Computed values

r2SCAN meta-GGA gives TaV₂Nb₂Si₁₀ (tantalum vanadium niobium silicide) (I4/mmm) (at 5 GPa) an average DOS within approximately ±0.4 eV of the Fermi level of 0.335 states/eV per atom. DFT (PBEsol) predicts that the Ir-Ni-Cu-Al compound Ir₂NiCuAl₂ (P4mm) (-3.6% uniaxial strain along [110]) has a volume of 12 Å^3/atom. rev-vdW-DF2 predicts that BPH₅Br (Cmc2₁) (remark: doubtful) has a directional harmonic mean hole mass ⟨1/m_h*⟩⁻¹ of 3.444 m_0. LAK predicts that YGaBr₆ (yttrium gallium bromide) (Fm-3m) has a volume of 38 Å^3/atom.